Calculated properties

PBEsol run on (101)-oriented alpha-cristobalite SiO2 with 4.9 Q3 Si-OH surface sites per nm², band of the C-C stretch of CH2 bonded to two C (mixed with the bend of CH bonded to two C and Ir; rock of CH2 bonded to two C; the 3rd highest in wavenumber of 4 such; one mode per cell) at the reacting site after the step O-H* + Ir(EtCp)(cod) → O-Ir(cod)* + EtCpH (cod = 1,5-cyclooctadiene), 1.6 nm² surface cell (remark: not checked against measurements; another conformer than in r2SCAN+rVV10; the product may have lower forms) finished: IR intensity per cell with the field normal to the surface = 0.8 km/mol
PBEsol run on amorphous InGaZnO4 with 6.9 OH/nm², band of the Ga-O stretch of O bonded to Ga and Mo (mixed with the symmetric Mo-O stretch of O bonded to Ga and Mo; the lower in wavenumber of 2 such; one mode per cell) at the reacting site after the step O-H* + O-MoO2Cl* → (O)2MoO2* + HCl (earlier: MoO2Cl2 binds at O-H and loses Cl as HCl), 1.2 nm² surface cell (remark: not checked against measurements; one small patch, and a learned potential made the glass; the product may have lower forms) finished: IR intensity per cell with the field normal to the surface = 4.9 km/mol
rev-vdW-DF2 run on β-Si3N4(0001) functionalized with NH2 at 6.0/nm² and NH at 6.0/nm², band of the scissor of NH2 bonded to Si (6 modes per cell) at the reacting site before the step N-H* + HfBr4 → N-HfBr3* + HBr, 1.5 nm² surface cell (remark: not checked against measurements) finished: IR intensity per cell with the field normal to the surface = 180 km/mol
PBEsol run on O/Ru(0001) at θ = 1/4 ML, hcp hollow sites, (2×2), band of the antisymmetric In-C stretch of CH3 bonded to In (one mode per cell) at the reacting site after the step InMe3 → InMe2* + Me*, 1.0 nm² surface cell (remark: not checked against measurements; another conformer than in r2SCAN+rVV10; the product may have lower forms) finished: IR intensity per cell with the field normal to the surface = 0.1 km/mol
PBEsol run on Ir(111) with a (2×2) O adlayer at quarter-monolayer coverage in fcc hollows, band of the bend of OH bonded to two Ir (mixed with the skeletal bend at CH bonded to two C and Ru; the lower in wavenumber of 2 such; one mode per cell) at the reacting site after the step Ru(EtCp)2 → C14H17Ru* + H* (Ru(EtCp)2 dissociates at a C-H bond of an ethyl's CH3), 1.0 nm² surface cell (remark: not checked against measurements; the product may have lower forms) finished: IR intensity per cell with the field normal to the surface = 0.3 km/mol
PBEsol run on clean Si0.5Ge0.5(001) with the 2×1 reconstruction, band of the antisymmetric Si-H stretch of SiH2 bonded to two Si (one mode per cell) at the reacting site after the step Si2H6(g) → Si2H5* + H* (at the two atoms of one dimer (bare Si and bare Si)), 2.5 nm² surface cell (remark: not checked against measurements; the product may have lower forms; rough, from few k-points) finished: IR band intensity per simulation cell (sum over both field directions parallel to the surface) = 120 km/mol
rev-vdW-DF2 run on GaN(0001), with three Cl for every four top Ga atoms, band of the Ga-Cl stretch of Cl bonded to Ga (3 modes per cell), 1.0 nm² surface cell (remark: not checked against measurements; the slab has an unscreened polarization field; less sure, as it couples to atoms that were held) finished: IR intensity per cell with the field normal to the surface = 39 km/mol
r2SCAN+rVV10 run on hydroxylated α-Al2O3(1-102) slab bearing 4.1 terminal and 4.1 bridged OH per square nanometer of surface, band of the O-H stretch of OH bonded to Al and Hf (the lower in wavenumber of 2 such; one mode per cell) at the reacting site after the step O-H* + HfCl4 → O-HfCl3* + HCl, 1.2 nm² surface cell (remark: not checked against measurements; the product may have lower forms) finished: IR intensity per cell with the field normal to the surface = 1.2 km/mol
rev-vdW-DF2 run on OH-terminated 4H-SiC(0001) (one OH per surface Si atom), band of the Si-O stretch of OH bonded to Si (the higher in wavenumber of 2 such; one mode per cell), 1.0 nm² surface cell (remark: not checked against measurements; an idealized termination) finished: IR intensity per cell with the field normal to the surface = 350 km/mol
HSE06-D3(BJ) run on bare AlN(10-10), band of the C-H stretch of CH3 bonded to N (the 4th highest in wavenumber of 6 such; 2 modes per cell) at the reacting site after the step Hf(NMe2)4 → Hf(NMe2)3* + NMe2*, 0.9 nm² cell (remark: not checked against measurements; this method's intensities are noisy here, and weak ones by twofold or more; the product may have lower forms) finished: IR intensity per cell with the field normal to the surface = 14 km/mol
r2SCAN+rVV10 run on hydroxylated m-HfO2(-111) surface (OH coverage: 2.3 nm⁻² terminal, 2.3 nm⁻² bridging), band of the O-H stretch of hydrogen-bonded OH bonded to two Hf (the 3rd highest in wavenumber of 3 such; one mode per cell) at the reacting site after the step O-H* + TiCl4 → O-TiCl3* + HCl, 1.3 nm² surface cell (remark: not checked against measurements; the product may have lower forms) finished: IR intensity per cell with the field normal to the surface = 26 km/mol
r2SCAN+rVV10 run on clean Al(111), band of the symmetric Ru-Al stretch of Al bonded to eight Al and Ru (mixed with the motion of the slab's own bonds; one mode per cell) at the reacting site after the step RuCp2 → Ru(C5H5)* + C5H5*, 1.1 nm² surface cell (remark: not checked against measurements; the product may have lower forms; less sure, as it couples to atoms that were held) finished: IR intensity per cell with the field normal to the surface = 0.1 km/mol